TS3 for Ge–Sn bond cleavage in GeF3-SnH3 (GeSn cluster model) by aqueous HF2⁻, 3 further explicit waters, etchant at 1 mol/L, associative path; at this point: Ge-Sn breaks by B3LYP-D4/C-PCM → Ge–Sn distance to the leaving group 4.046 Å, magnitude of the imaginary wavenumber 47 cm⁻¹
third intermediate in the aqueous cleavage of the Ge-Sn bond of GeF3-SnH3 (a cluster model of GeSn) by OH⁻, 3 further explicit waters, etchant at 1 mol/L, associative path; at this point: with the bond broken and a new group on the center by B3LYP-D4/C-PCM → Ge–Sn distance to the leaving group 4.991 Å